Computed values

With PBE, we obtain for LaRhH3 (Pm-3m, No. 221) an E_form of -0.56 eV atom⁻¹. Calculations on Nb3Te4 (P63/m, No. 176) with r2SCAN yield an E_form of -0.56 eV atom⁻¹. Calculations on SnP2S6 (C2) with r²SCAN+rVV10 yield an E_form of -0.35 eV atom⁻¹. With r²SCAN+rVV10, we obtain for LaIrPtSi2 (I-4m2) an E_form of -1.06 eV atom⁻¹. With PBE0, we obtain for Li9Cr2F15 (Cm, No. 8) an E_form of -3.06 eV atom⁻¹. With r2SCAN, we obtain for LiCaCeIr3 (R3m) an E_form of -0.54 eV atom⁻¹. Calculations on O3-type sodium titanium disulfide with r2SCAN yield an E_form of -1.60 eV atom⁻¹. With r²SCAN+rVV10, we obtain for LiH2AsO4 (lithium dihydrogen arsenate) (Ama2, No. 40) an E_form of -1.46 eV atom⁻¹.